First-principles data

GGA-PBEsol predicts that Ga₃As₂Sb (space group Cmc2₁) has a lowest optical phonon at the zone centre (negative if imaginary) of 39.14 cm⁻¹, a mean lattice thermal conductivity at 300 K of 15.69 W/(m K) and a mean lattice thermal conductivity at 300 K with a single isotope of each element of 15.91 W/(m K).
PET-OMAD-S (machine-learned potential) predicts that Ta₂SiGe (space group P2/m) has a lowest optical phonon at the zone centre (negative if imaginary) of -81.84 cm⁻¹.
DFT-LDA predicts that Cr3Ge (space group Pm-3m) has a lowest optical phonon at the zone centre (negative if imaginary) of 76.49 cm⁻¹.
MACE-MPA-0 (machine-learned potential) gives AgCdVSO3 (space group P1) (on the lattice of AgZnVSO3) a lowest optical phonon at the zone centre (negative if imaginary) of 39.67 cm⁻¹.
GGA-PBEsol gives HfZr₂Ru₃ (space group P4/mmm) (-4.5% [001] uniaxial strain) a lowest optical phonon at the zone centre (negative if imaginary) of 78.19 cm⁻¹.
SevenNet-l3i5 (machine-learned potential) predicts that Mg₃Zn₂Se₅ (space group I4̄m2) has a lowest optical phonon at the zone centre (negative if imaginary) of 42.79 cm⁻¹.
PET-OMat-S (machine-learned potential) predicts that Zr₂TaNbGe₂ (space group Immm) (-1.5% (001) biaxial strain) has a lowest optical phonon at the zone centre (negative if imaginary) of 114.3 cm⁻¹.
PET-OMAD-S (machine-learned potential) predicts that V₃Ta₂NbC₆ (space group P3̄m1) has a lowest optical phonon at the zone centre (negative if imaginary) of 74.94 cm⁻¹.
GFN1-xTB (tight binding) gives 1T-TiS2 (space group P-3m1) (remark: doubtful: it relaxed to a cell whose proportions differ from the given one's by over 8%) a lowest optical phonon at the zone centre (negative if imaginary) of 226.7 cm⁻¹.
PET-MAD-S 1.6 (machine-learned potential) predicts that ZrAuGa₂ (space group P4/mmm) has a lowest optical phonon at the zone centre (negative if imaginary) of 80.29 cm⁻¹.
GGA-PBEsol predicts that InAl₃P₃As (space group Pm) (at the lattice parameters of GaAl₃P₃As) has a lowest optical phonon at the zone centre (negative if imaginary) of 47.81 cm⁻¹.
HSE gives FeSi₂ (iron disilicide) (space group Fm3̄m) (+3.6% (001) biaxial strain) a lowest optical phonon at the zone centre (negative if imaginary) of 249.8 cm⁻¹.